[r²SCAN+U+rVV10] RbNiI3 (#194): magnetization M = 0.00 Bohr magnetons per atom
[r²SCAN+rVV10] Ba6Pt2AsI3 (#12): magnetization M = 0.07 Bohr magnetons per atom
[r2SCAN meta-GGA] MgTi2Ir5B2 (#127): magnetization M = 0.00 Bohr magnetons per atom
[r²SCAN+rVV10] AgSb2F12 (#2): magnetization M = 0.00 Bohr magnetons per atom
[r2SCAN meta-GGA] NbCoRhZn (#216): magnetization M = 0.00 Bohr magnetons per atom
[r2SCAN meta-GGA] NiPd3Au4 (#139): magnetization M = 0.00 Bohr magnetons per atom
[r2SCAN meta-GGA] La2Sc3Ga4 (#14): magnetization M = 0.00 Bohr magnetons per atom
[r2SCAN meta-GGA] Sc6ZrAl (#65): magnetization M = 0.00 Bohr magnetons per atom
[r2SCAN meta-GGA] Rb2NaCu2F7 (I4/mmm): magnetization M = 0.00 Bohr magnetons per atom
[r²SCAN+U+rVV10] PbMn2I8 (#12): magnetization M = 0.00 Bohr magnetons per atom
[r²SCAN+U] Li4FeAsO6 (C2): magnetization M = 0.00 Bohr magnetons per atom
[r2SCAN meta-GGA] CaMnGe (#129): magnetization M = 0.00 Bohr magnetons per atom